Simulation summary

r2SCAN run on α-AlF3 (R-3c), C on Al's site finished: shortest C–F bond length, q = +1 = 1.31 Å, Δr(C) from the lattice site, q = +1 = 0.61 Å, shortest C–F bond length, q = 0 = 1.36 Å, Δr(C) from the lattice site, q = 0 = 0.52 Å, shortest C–F bond length, q = -1 = 1.42 Å, Δr(C) from the lattice site, q = -1 = 1.76 Å
r2SCAN run on alpha-CaF2, carbon atom occupying a calcium lattice site (C_Ca) (remark: this charge state isn't settled) finished: shortest C–F bond length, q = -2 = 1.33 Å, Δr(C) from the lattice site, q = -2 = 1.82 Å, shortest C–F bond length, q = -3 = 1.78 Å, Δr(C) from the lattice site, q = -3 = 2.19 Å